{"formula": "4H-SiC", "sg": "No. 186", "case": "nearest-neighbor Mg_Si–F_i pair, 4H host, defect charge +1, C1 with pseudo-Cs symmetry", "xc": "RPBE at r2SCAN's lattice", "remark": "the ground state's spin is unsure", "F–C bond length at the defect [Å]": 1.462, "Mg–F bond length at the defect [Å]": 1.788}
{"formula": "H monomer on bare NiAl(110)", "xc": "transition-state theory on rev-vdW-DF2 with r2SCAN+rVV10's prefactor", "remark": "the same calculation in r2SCAN+rVV10 missed its lab check on barriers", "adatom hop rate per path along the second-easiest diffusion direction at 25 °C [s⁻¹]": 41, "adatom hop rate per path along the second-easiest diffusion direction at 100 °C [s⁻¹]": 8300, "adatom hop rate per path along the second-easiest diffusion direction at 250 °C [s⁻¹]": 3.6e+06, "adatom hop rate per path along the second-easiest diffusion direction at 400 °C [s⁻¹]": 1.1e+08}
{"formula": "Ti5Si3 thermal ALD (Ti(N(CH3)2)4 pulse, then SiH3Cl pulse) on the Si/Ti-terminated (0001) face of Ti5Si3", "case": "doses: 10 Pa for 2 s then 100 Pa for 10 s, with 5 s purges", "xc": "a mean-field microkinetic model on r2SCAN+rVV10//rev-vdW-DF2 (worse than guessing on published processes)", "remark": "this model missed its lab check; the model has no sink for the precursor's carbon, so any that stays limits growth; no growth of Ti5Si3, with solid TiN favoured; that may be false, as this functional puts deposition too far uphill", "net Si loading per cycle at T = 100 °C [atoms/nm²]": 0.00, "net Ti loading per cycle at T = 100 °C [atoms/nm²]": 0.00}
{"formula": "amorphous In-Zn-O with In:Zn = 1:3", "case": "O atom (bonded to 4 Zn at 1.91 to 2.01 Å), melt-quench model no. 7, without defects", "xc": "r2SCAN", "remark": "such values missed their lab check; a learned potential made the glass", "NQCC C_Q for ¹⁷O [MHz]": -2.05, "quadrupole asymmetry parameter η": 0.15}
{"formula": "hafnon (HfSiO4)", "case": "nearest-neighbor N_O–Y_Hf pair, charge-state-specific ground-state geometry", "xc": "r2SCAN", "remark": "not checked against measurements", "relaxation volume of the defect with charge 0 [Å³]": 11.3}
{"formula": "monolayer of MoS2, then modified (S replaced by F: 1.4 per nm²)", "case": "recoil ejection of MoF from the surface, kick along the outward normal to the group MoF as a whole with ligands that it shared with its neighbours, which has 5 Mo-S and 2 F-Mo bonds to the surface and whose Mo lies 1.58 Å below the highest atom, 1.40 nm² cell at 0 K", "xc": "HSE06 on r2SCAN geometries", "remark": "not checked against measurements", "single-point removal energy of neutral MoF with no geometry optimization [eV]": 11.38}
{"formula": "•N≡Ga3 dangling bond with an added F, near the interface of Al2SiO5 on GaN(0001)", "case": "1.2 Å deep in GaN, interface 2, N-face (000-1) GaN/Al2SiO5", "xc": "r2SCAN", "remark": "one site in one model; the site was built around H, so may be tight; a lower structure may be missing; the passivant doesn't stay bonded at the defect; the defect moves or rebonds away from this site; its depth differs with its charge; not checked against measurements", "binding energy Eb referenced to an isolated F atom, positive for a bound state, with the defect charge unchanged at -1 [eV]": 3.77, "binding energy with respect to free atomic fluorine for a mid-gap Fermi level in GaN (positive means favourable) [eV]": 3.77, "F binding energy Eb (free-atom reference, positive if bound, EF at the GaN CBM) [eV]": 4.48}
{"formula": "N_O centre near the interface of Al2O3-capped GaN(0001)", "case": "z = 1.1 Å into the a-Al2O3 from interface 1, GaN Ga face (0001) against amorphous Al2O3, coordinated by 2 Al and 1 Ga", "xc": "HSE06", "remark": "one site in one model; this method missed its lab check", "isotropic N-14 hyperfine coupling constant of the atom with the largest spin density, charge state 0 [MHz]": 28.8}